DFT results

Hf2Zr3N5 [R-3m], -0.5% uniaxial strain along [010] / PET-OMAD-S (machine-learned potential) / V/N: 11.6 Å³/atom
Ga4Al3PAs6 [R3m, rhombohedral] / SCAN / V/N: 22.4 Å³/atom